First-principles data

We ran rev-vdW-DF2 on the surface reaction SiHCl3* → SiCl3* + H* over Si-terminated CoSi2(111) with a preadsorbed ethylcyclopentadienyl density of 3.4 per nm² (1.49 nm² cell) (remark: the layer has a lower arrangement that the search missed; the barrier may be too high, as the path starts above the reactants' lowest state; the layer rearranges into a higher form than its reference, and a lower one may exist; the barrier may be too low, as DFT didn't follow the whole path) and found that its transition-state Si–H bond length for the bond being broken is 2.23 angstrom, its magnitude of the imaginary frequency at the transition state in the rigid-slab approximation is 75 cm^-1, its net adsorbate charge at the transition state from Bader analysis is -0.77 e and its ZPE correction to Ea,fwd is -0.13 eV. When a surface O atom (bonded to 2 Ta, and to Ti of the adsorbate; 2.6 Å below the adsorbate-free surface's top heavy atom) beside the adsorbed product of the step O-Ti(OiPr)3* + H2O → O-Ti(OH)(OiPr)2* + iPrOH (earlier: Ti(OiPr)4 binds at O-H and loses OiPr as iPrOH) on OH-terminated amorphous Ta2O5 (4.7 OH nm⁻²) (coverage 0.79 per nm²) is calculated with HSE06 ΔSCF on r2SCAN+rVV10 geometries (remark: its lab check passed, but had no case like this; one small patch, and a learned potential made the glass; the surface is metastable, as it has a lower form; the product may have lower forms), the O 1s core ionization energy (relative to the vacuum level of the surface with no adsorbate, calibrated using one experimental peak) is 535.58 eV and the oxygen 1s core-electron binding energy shift (ΔCEBE) from the same level in the substrate is 0.26 eV. We ran DD-PBE0 on HSE06 geometries on a substitutional vanadium impurity at the Zr site in monoclinic ZrO2 (charge 0, spin 1/2, about C1 symmetry, nucleus: Zr with 7 O at 2.07 to 2.28 Å, 3.31 Å from the atom with the most spin) (remark: hardly checked against measurements for such a metal; the isotropic part lacks core polarization) and found that its ⁹¹Zr dipolar hyperfine term T (A∥ = a_iso + 2T) is -0.79 MHz. We ran r2SCAN on r2SCAN+rVV10 geometries on an O atom (in a molecule with no bond to the surface; bonded to H and O; accepting an H bond from O, donating an H bond to O; one of 2 alike) of intact adsorbed H2O2 on Si(100)-(2×1):H,OH with one of each on every dimer and all OH along the same edge of the row (coverage 0.85 per nm²) (remark: the surface is metastable, as it has a lower form; at best metastable, as a reacted form is lower; less sure, as electrons probably drifted into a level that the hole pulls down; a charge-transfer final state, so the main line may lie higher) and found that its Bader charge on core-ionised O, counting the hole's positive charge is -0.49 e and its number of electrons gained by the adsorbate on core-hole formation from Bader analysis, which overestimates the charge transfer is 0.51. When Al(CH3CH(CH2)CH3)F2* → AlF2* + CH3CH(CH2)CH3* on RuAl(110) (mixed Al/Ru termination) is calculated with rev-vdW-DF2, the transition-state Al–C bond length for the bond being broken is 3.05 angstrom, the magnitude of the imaginary frequency at the transition state in the rigid-slab approximation is 177 cm^-1, the net adsorbate charge at the transition state from Bader analysis is -0.04 e and the ZPE correction to Ea,fwd is -0.04 eV. We ran TASK on r2SCAN geometries on GaP:S (F-43m, N_S = 3.9×10²⁰ cm⁻³, 1.56% of P sites) (periodic array of neutral dopants, at the undoped r2SCAN lattice, no spin-orbit coupling) (remark: the same calculation in HSE06 missed its lab check; the sampled k-points may miss some valleys) and found that its Fermi level with the valence band maximum set to zero is 2.496 eV, its optical (conductivity) effective mass of electrons is 0.361 mₑ and its unscreened Drude plasma energy is 1.21 eV. We ran rev-vdW-DF2//r2SCAN+rVV10 on the reaction O-H* + Co(MeCp)2 → O-Co(MeCp)* + MeCpH (first ligand exchange) on silanol-terminated SiO2(101) in the α-cristobalite structure, αOH = 4.9 OH/nm² (single silanols only) (1.63 nm² cell) (remark: not checked against measurements) and found that its reactant adsorption energy (negative if bound) is -0.72 eV and its reaction energy from separated reactants to adsorbed products, before desorption is 0.28 eV. When acetylacetonate release Ir(C2H4)(acac)* → Ir(C2H4)* + acac* on iridium (100) (acac: acetylacetonate) is calculated with r2SCAN+rVV10//rev-vdW-DF2 (remark: the same calculation in rev-vdW-DF2 missed its lab check; the saddle is mainly another motion than the bond's breaking), the energy barrier for the surface reaction from the adsorbed initial state is 0.28 eV. We ran PBE0-D3(BJ)//ωB97X-D3(BJ) on the gas-phase ion-pair formation e⁻ + Sc(OH)(OEt)2 → Sc(OH)(OEt)⁺ + OEt⁻ + e⁻ (remark: not checked against measurements) and found that its thermochemical threshold Eth(0 K) is 8.97 eV. We ran RPBE ΔSCF on r2SCAN+rVV10 geometries on a C atom (bonded to 3 H and O; one of 4 alike) of intact adsorbed Ti(OMe)4 on adsorbate-free Mo(110) (coverage 0.89 per nm²) (remark: its lab check passed, but had no case like this) and found that its C 1s core-level binding energy (CLBE, Fermi-level reference, aligned to one measured peak) is 286.20 eV. When F⁻-mediated splitting of Hf(OH)F2-OHf(OH)3 (HfO2 model cluster) at its Hf–O bond under aqueous conditions (3 further explicit waters, etchant at 1 mol/L, a path on which the metal first binds the new group) is calculated with ωB97M-V/SMD//B3LYP-D4 (remark: this method missed its lab check; the metal has fewer neighbors than in many solids, so may react far more easily than its film; the metal may hold too few waters; ωB97M-V's barriers on metals are below measured ones; forms with a further bridge, which can be much lower, were left out), the Gibbs free energy barrier at 25 °C (largest rise from the reactants or any preceding minimum) is 71.9 kJ/mol and the log10 of the per-bond transition state theory rate in s⁻¹ at 25 °C in 1 M etchant is 0.2. When an unsupported (010) film with a thickness of 0.97 nm, made of orthorhombic HfSi2 [Cmcm, #63] (6 atomic layers, both faces Si-terminated and cut 2.10 Å above the next Hf layer) is calculated with RPBE on rescaled r2SCAN geometries (remark: this method missed its lab check on elements' work functions), the work function is 5.17 eV. When the surface reaction CH4* → CH3* + H* over IrSi(011), Si-terminated, axes b < a < c, with a preadsorbed F density of 10.2 per nm² (1.57 nm² cell) is calculated with rev-vdW-DF2 (remark: this method missed its lab check on clean surfaces' barriers; the surface itself rearranges; the layer rearranges into a lower form than its reference; an adsorbed state may be short-lived; the layer has a lower arrangement that the search missed; the search may have missed a lower arrangement of the layer; may include a further rebuilding of the surface; the products may have a lower form, or attract; a reactant or product has no intact minimum), the reverse activation energy relative to the separately adsorbed products is 0.43 eV. We ran r²SCAN on an O atom (bonded to 4 Zn; 3.55 Å from the defect) at interstitial H (charge -1; as H on metal; nearest metals Zn at 1.7 Å, Zn at 2.0 Å, Zn at 2.4 Å, Zn at 2.5 Å and Zn at 2.9 Å) in a-Ga-Zn-O (cation ratio Ga:Zn = 1:5) (remark: such values missed their lab check; a learned potential made the glass; usually not the lowest form at this charge) and found that its ¹⁷O NMR quadrupolar coupling parameter C_Q is -1.90 MHz and its ηQ is 0.57. We ran TASK on an O vacancy with added S near the interface of amorphous Al2O3 on amorphous InGaZnO4 (0.6 Å into the amorphous Al2O3 from interface 1) (remark: one site in one model; shallow levels aren't counted; the passivant doesn't stay bonded at the defect; includes a wider rearrangement of the stack; a more oxidized form may be more stable; its depth differs with its charge) and found that its stable charge state q at EF = EV (amorphous InGaZnO4) is 6 e. We ran LDA on r2SCAN+rVV10 geometries on a Wulff-shaped particle of zinc blende (F-43m) ZnO (with water at a chemical potential of -1.0 eV from a free molecule's energy at 0 K, from bulk and surface energies alone) (remark: the same calculation in r2SCAN+rVV10 missed its lab check; rough under about 2 nm) and found that its equivalent sphere diameter below which it is more stable than the wurtzite (P63mc) phase (at that phase's density) is 1.1 nm.